With r²SCAN, we obtain for Ti substituting for Bi in Na2TaBiO6 (R3) (1 in 4) a lattice constant a of 5.540 Å, a unit-cell parameter c of 13.73 Å, a mean distance between the dopant and its 6 nearest neighbours of 1.964 Å and a lattice volume change on a per-atom basis of -1.735 %. Calculations on a palladium dopant on a platinum site (PdPt) (site 1 of 2) in FePt₃ (P4/mmm, tetragonal) (1 of 24 replaced) with r²SCAN yield a lattice constant a of 3.900 Å, a unit-cell parameter c of 3.849 Å, a mean distance between the dopant and its 12 nearest neighbours of 2.745 Å and a lattice volume change on a per-atom basis of -0.087 %. With r²SCAN, we obtain for Ba₃Zn₂P₄ (C2/m, monoclinic) a lattice constant a of 16.58 Å, a b of 4.368 Å, a unit-cell parameter c of 7.042 Å, a D_calc of 4.747 g/cc, a mean nearest-neighbor separation of 2.675 Å and a β angle of the conventional unit cell of 113.8 degrees. With r²SCAN, we obtain for an indium dopant on a magnesium site (InMg) (next to 4 Au, 4 Ir and 6 Mg) in Mg₃IrAu₂ (P4/mmm, tetragonal) (1 of 12 replaced) a lattice constant a of 3.185 Å, a unit-cell parameter c of 9.858 Å, a mean distance between the dopant and its 14 nearest neighbours of 2.974 Å and a lattice volume change on a per-atom basis of 0.958 %. Calculations on a cadmium dopant on an indium site (CdIn) (site 1 of 2) in CsInBr₃ (I4/mmm, tetragonal) (1 of 6 replaced) with r²SCAN yield a lattice constant a of 8.062 Å, a unit-cell parameter c of 11.43 Å, a mean distance between the dopant and its 6 nearest neighbours of 2.796 Å and a lattice volume change on a per-atom basis of -3.006 %. Calculations on Ti4IrCo (P4/mmm) with r²SCAN yield a lattice constant a of 3.034 Å, a unit-cell parameter c of 9.686 Å, a D_calc of 8.245 g/cc, a mean nearest-neighbor separation of 2.640 Å and a closest atom–atom distance of 2.605 Å. With HSE06, we obtain for Ba₂MgS₂I₂ (I4/mmm, tetragonal) a lattice constant a of 5.001 Å, a unit-cell parameter c of 17.88 Å, a D_calc of 4.582 g/cc, a mean nearest-neighbor separation of 2.906 Å and a mean Ba–neighbor distance (4 nearest neighbors) of 3.193 Å. Calculations on Ti₅Nb₂Au (I4/mmm, tetragonal) with r²SCAN yield a lattice constant a of 6.445 Å and a unit-cell parameter c of 6.515 Å.